First-principles data

RPBE on r2SCAN+rVV10 geometries gives a shorted KNbO₃ FeCAP (P4mm phase, (001) orientation) with SrO-terminated SrNbO₃(001) on both sides (17 cation planes thick, ending in NbO2, cubic perovskite SrNbO3 strained to fit the film, started as one domain, polarity named as it started) (remark: not checked against measurements; the film split into two opposed domains, so its polarization and field are only means; sensitive to the k-mesh; carriers spilled into the film in r2SCAN+rVV10, so barriers and fields reflect a pinned band edge, not the interface; rough, as the potential in the film isn't linear) an out-of-plane electric field in the film (negative if it opposes the polarization) of 0.3 MV/cm.
DFT (LDA) predicts that wurtzite GaN co-doped with Li (4.17% of cation sites) and Ta (4.17% of cation sites) (fully relaxed Ga₄₄Li₂Ta₂N₄₈ supercell, one special quasi-random structure) (remark: not checked against measurements) has a static permittivity perpendicular to c (at fixed strain) of 10.24 and a static permittivity along c (at fixed strain) of 11.62.
RPBE on r2SCAN+rVV10 geometries predicts that a ferroelectric Pca2_1 Hf₀.₅Zr₀.₅O₂(001) film sandwiched between N-terminated TiN(111) electrodes under short-circuit conditions (film of 8 cation layers, ordered alloy, rock-salt TiN strained to the film lattice, abrupt monodomain model, polarization zero in cubic fluorite, O deficit of 1/2 per outermost cation at the top interface, polarization pointing toward the top interface) (remark: the same calculation in HSE06 missed its lab check; an electrode reconstructed) has an electron barrier (interface that the polarization points away from) of 2.27 eV, an electron barrier (interface that the polarization points toward) of 2.48 eV, a hole barrier (interface that the polarization points away from) of 1.91 eV and a hole barrier (interface that the polarization points toward) of 1.70 eV.
r2SCAN+rVV10 gives the reaction O-Ta(NMe2)4* → O-TaH(NMe2)3* + MeN=CH2 (β-hydride elimination; following O-H* + Ta(NMe2)5 → O-Ta(NMe2)4* + HNMe2; the grafted Ta is bonded to one O of the surface) on α-cristobalite SiO₂(101) at a hydroxyl coverage of 4.9 nm⁻² (one OH per silanol Si) (in-plane supercell area of 1.63 nm²) (remark: the saddle may be that of another motion; charges from the smooth valence density) a Bader charge of the reacting Ta atom at the transition state of 2.57 e, a Bader charge of the reacting C atom at the transition state of 0.69 e, a Bader charge of the reacting N atom at the transition state of -1.33 e and a Bader charge of the reacting H atom at the transition state of -0.45 e.
r2SCAN+rVV10//rev-vdW-DF2 predicts that the dissociation of SiH₃I* into SiH₃* and I* on the Si-terminated HfSi(210) surface (lattice parameters b < c < a) (remark: not checked against measurements) has a reaction energy (each species adsorbed separately) of -0.23 eV.
LAK on r2SCAN geometries predicts that a Ga atom (bonded to 4 O; 3.39 Å from the defect) at interstitial H (charge -1; as H on metal; nearest metals Zn at 1.7 Å, Ga at 1.8 Å, Ga at 2.7 Å, Zn at 2.8 Å and Zn at 3.0 Å) in Ga-Zn-O in the amorphous phase (Ga:Zn at. ratio 1:2) (remark: such values missed their lab check; a learned potential made the glass; usually not the lowest form at this charge; includes a lasting rearrangement of the glass) has a quadrupole coupling C_Q of ⁷¹Ga of -12.9 MHz.
HISS predicts that an O vacancy close to the o-Hf₀.₅Zr₀.₅O₂(100)/a-Al₂O₃ heterointerface (distance to interface 1 = 2.3 Å, in a-Al₂O₃, Al coordination number 3) (remark: one site in one model; a metastable level in HSE06; a lower structure may be missing; the same calculation in HSE06 missed its lab check) has a transition level above valence band of orthorhombic Hf0.5Zr0.5O2 (+2/+1) of 5.33 eV.
hybrid DFT (HSE06) predicts that the N–Ca complex (NO–CaAl) in alpha-Al₂O₃ (#167) (charge +1, spin 1/2, about C1 symmetry, nucleus: Ca with 5 O at 2.09 to 2.50 Å and 1 N at 2.40 Å, part of the defect, 2.4 Å from the atom with the most spin) (remark: this charge is never the stable one; the isotropic part lacks core polarization) has a principal ⁴³Ca hyperfine value (smallest in size) of 0.97 MHz, a principal ⁴³Ca hyperfine value (middle in size) of 1.33 MHz and a principal ⁴³Ca hyperfine value (largest in size) of 1.49 MHz.
RPBE on rescaled rev-vdW-DF2 geometries predicts that outward B diffusion at W(110) (initial state: most stable subsurface site down to 2.15 Å, final state: most stable surface site, 1.8 B atoms nm⁻²) (remark: not checked against measurements; a lower route may have been missed) has an overall barrier (without zero-point energy) of 1.37 eV.
hybrid DFT (HSE06) gives a Ga dangling bond (backed by two As and one O) near the interface of Al2O3 on cation-terminated In0.5Ga0.5As(001) (0.5 Å into the In0.5Ga0.5As from interface 1, the upper cation-terminated (001) face of In0.5Ga0.5As against Al2O3, total charge 0, reaction: among the atoms of Ga-H + HCl, a step that breaks Cl-H and forms In-Cl, Al-O and H-H) (remark: one path at one site in one model; the H2 is bound to the site; an end point may not be fully relaxed; not checked against measurements) an energy of the initial state relative to the neutral passivated site alone and HCl in the gas of 0.31 eV.
ωB97X-D3(BJ) predicts that the gas-phase TS for protolytic formation of Nb(HCOO)(CH₃)₃Cl from Nb(CH₃)₃Cl₂ and HCOOH with release of HCl (on the S = 0 spin surface) has a H-Cl distance (forming bond) of 1.44 Å and a H-Cl Mayer bond order (forming bond) of 0.67.
rev-vdW-DF2 gives the dissociation of adsorbed (CH₃)₂NNH₂ into adsorbed N(CH₃)₂ and adsorbed NH₂ on Ir(111) bearing 3.1 acetylacetonate ligands per nm² (1.61 nm² cell, acac: acetylacetonate) (remark: the layer has a lower arrangement that the search missed; the layer rearranges into a higher form than its reference, and a lower one may exist; the search may have missed a lower arrangement of the layer) a N-N distance in the transition state (breaking bond) of 1.85 Å, a magnitude of the transition state's imaginary frequency (rigid slab) of 312 cm-1, a net Bader charge on the adsorbate in the transition state of 0.01 e and a zero-point correction to the forward barrier of -0.02 eV.